Simulation summary

Crystal & Space group & System & observed & Theory & Remark & Result \\
\hline
MnI$_{2}$ & R$\bar{3}$m, rhombohedral & - & MnI2 (P-3m1): formation enthalpy = -59 kcal/mol (298 K) & r²SCAN+rVV10 & - & E$_{f}$ -0.81 eV/atom \\
LiZnFe2O4 & I-4m2 & - & - & DFT-r2SCAN & - & E$_{f}$ -1.65 eV/atom \\
PON & Pmn21 & - & - & DFT-r2SCAN & - & magnetic moment 0.00 Bohr magnetons per atom \\
HgIBr & Pnma, orthorhombic & - & - & r²SCAN+D4 & - & lattice energy 76.0 kJ/mol \\
Cs$_{6}$Te$_{2}$S & P$\bar{3}$m1, trigonal & - & - & DFT-PBE & - & theoretical density 3.58 g/cm^3; energy above the lowest-energy combination of other phases 13 meV per atom; cohesion energy 2.38 eV/atom \\
WMo$_{2}$B$_{2}$ & Cmmm, orthorhombic & - & - & DFT-r2SCAN & - & E$_{f}$ -0.37 eV/atom \\
CaLu2HfO6 & Pmn21 & no spin & - & DFT-r2SCAN & - & E$_{f}$ -3.58 eV/atom \\
BIBO (BiB$_{3}$O$_{6}$) & - & - & - & r²SCAN+D4 & - & magnetic moment 0.00 Bohr magnetons per atom \\
CaAuSb & F$\bar{4}$3m, cubic & - & - & DFT-r2SCAN & - & theoretical density 7.69 g/cm^3; cohesion energy 3.60 eV/atom; total DOS at the Fermi energy 0.01 per eV per atom \\
Cr2TeSeBr & Pnma & - & - & DFT-r2SCAN & the magnetic order is undecided & largest local moment 3.50 μ_B; magnetization 0.67 T; energy of the lowest non-ferromagnetic order relative to the ferromagnetic state 3 meV per magnetic atom \\
Li$_{4}$GeS$_{4}$ & P$\bar{1}$, triclinic & - & - & DFT-r2SCAN & - & magnetic moment 0.00 Bohr magnetons per atom \\
VMnNi2Sb2 & P-4m2 & - & - & DFT-r2SCAN & - & theoretical density 7.62 g/cm^3; energy above the lowest-energy combination of other phases -3 meV per atom; cohesion energy 4.04 eV/atom; total DOS at the Fermi energy 0.46 per eV per atom \\